With DFT (LDA), we obtain for trigonal Co2Ga3 (P-3m1) a formation enthalpy of -0.34 eV/atom.
With DFT-r2SCAN, we obtain for A15 Nb3Al (Pm-3n) a shear modulus μ of 34 GPa and an elastic modulus (E) of 95 GPa.
With r2SCAN+rVV10, we obtain for a Dion–Jacobson layered perovskite CsLaNb2O7(001) slab an IP of 4.14 eV.
Calculations on Mg3HgS4 (Pmn21) (temperature: 300, mass of: Hg, mass: 112.4) with Boltzmann equation in r2SCAN, with Hg's mass set to 112.4 yield a wave-like tunneling fraction of the lattice thermal conductivity at room temperature from the Boltzmann transport equation in r2SCAN with the mass of one element altered of 4.78 %, a relative weight of four-phonon processes in the scattering of heat-conducting phonons at room temperature after changing the mass of one atomic species (r2SCAN Boltzmann transport) of 18.4 %, a mean free path above which phonons carry half of the heat at room temperature (Boltzmann transport equation, r²SCAN, altered mass for one element) of 64.8 nm, a κph,a (300 K, r2SCAN BTE, modified mass for one atomic species) of 4.77 W m⁻¹ K⁻¹, a κL along b at room temperature (r2SCAN, phonon BTE, modified mass for one element) of 3.79 W m⁻¹ K⁻¹ and a phonon thermal conductivity in the c direction at room temperature from the BTE with r2SCAN force constants and one element assigned a different mass of 4.71 W m⁻¹ K⁻¹.
Calculations on chalcopyrite copper gallium ditelluride (I-42d) (temperature: 600, bands: hse06, carriers: holes, doping: 19) with derived from AMSET without the carriers' screening of phonons (r2SCAN's bands fitted to HSE06's, with spin-orbit coupling), and from the phonons' Boltzmann equation (r2SCAN) yield a maximum p-type thermoelectric figure of merit at 600 K (κL scaled from 300 K) of 0.269.
Calculations on the (100) surface of Pb2MgWO6 (Fm-3m) with DFT-r2SCAN yield an E_surf of 0.86 J m⁻².
Calculations on tetragonal BaCaO6Ti2 (I4mm) with r2SCAN+rVV10 yield a volumetric mass density of 5.00 g/cm3, an energy relative to competing phases of 50 meV atom⁻¹ and an atomization energy per atom of 6.59 eV/atom.
With DFT-HSE06, we obtain for hexagonal OSeSrZn (P6_3mc) a calculated Eg (direct) of 3.19 eV.
Calculations on a monoclinic tricalcium uranate(101) slab (P2_1/c) with DFT-r2SCAN yield an E_surf of 1.13 J m⁻².
Calculations on a tetragonal dicalcium manganate(001) slab (I4/mmm) with DFT-r2SCAN yield an IP of 4.49 eV.
Calculations on padmaite (BiPdSe) with DFT-PBEsol yield a volumetric mass density of 9.89 g/cm3, an energy relative to competing phases of -26 meV atom⁻¹ and a DOS(EF) of 0.41 per eV per atom. Experimentally, it has a density of 9.86 g/cm³ (padmaite).
Calculations on hexagonal Sc3Sn (P6_3/mmc) with DFT-r2SCAN yield a site magnetic moment (max.) of 0.57 μ_B, a magnetisation μ0M of 0.30 T, a magnitude of the spin polarization at the Fermi level of 21 % and an energy of the lowest non-ferromagnetic order relative to the ferromagnetic state of 24 meV per magnetic atom.
With r2SCAN+rVV10, we obtain for monoclinic La3S6Sn (Cm) (temperature: 300, grain: 20) a c-axis κ_lat at room temperature from first-principles Boltzmann transport (r²SCAN) of 1.47 W m⁻¹ K⁻¹.
With DFT-HSE06, we obtain for rhombohedral BaO8P2Sr2 (R-3m) a κph(300 K) along a from HSE06 Boltzmann transport calculations of 1.21 W m⁻¹ K⁻¹, a lattice thermal conductivity along the b axis at room temperature from the Boltzmann transport equation with HSE06 of 1.21 W m⁻¹ K⁻¹, a lattice part of the thermal conductivity parallel to c at room temperature (Boltzmann transport theory, HSE06 hybrid DFT) of 1.25 W m⁻¹ K⁻¹, a Λ50 at room temperature (phonon BTE, HSE06) of 3.0 nm, an isotropic average of κl at room temperature in the absence of isotopic disorder (HSE06 Boltzmann transport calculation) of 1.23 W m⁻¹ K⁻¹ and a proportion of heat-carrying phonon scattering due to 4-phonon interactions at room temperature (Peierls-Boltzmann equation, HSE06 hybrid functional) of 23.5 %.
With DFT-r2SCAN, we obtain for orthorhombic AsS2Sc4 (Cmcm) a volume of 19.2 Å³ per atom.
With r2SCAN, harmonic, we obtain for langasite-type calcium tantalum gallium silicate a min ω_opt(Γ) (r2SCAN, < 0 if imaginary) of 46 cm^-1, a largest vibrational wavenumber at the Brillouin-zone centre (r2SCAN, LO shift omitted) of 998 cm^-1, an ω_min at cell-doubling q-points (r2SCAN, negative if imaginary) of 36 cm^-1, a most negative vibrational frequency with the r2SCAN meta-GGA (0 if all frequencies are real) of 0 cm^-1, a highest phonon frequency calculated with r2SCAN of 1041 cm^-1 and an average phonon frequency ⟨ω⟩ calculated with r2SCAN of 407 cm^-1.